Calculated properties

PET-OMat-S (machine-learned potential) run on tetragonal Na₂LiGaI₄ (sodium lithium gallium iodide) (I4/mmm) (remark: doubtful: the cell and its end members may not have kept one structure) finished: enthalpy of mixing ΔH_mix from the I4/mmm end members Na₃GaI₄ and Li₃GaI₄ = 2.696 meV atom⁻¹
PBEsol run on tetragonal NaLi₂GaI₄ (sodium lithium gallium iodide) (I4/mmm) (remark: doubtful: the cell and its end members may not have kept one structure) finished: enthalpy of mixing ΔH_mix from the I4/mmm end members Na₃GaI₄ and Li₃GaI₄ = 16.63 meV atom⁻¹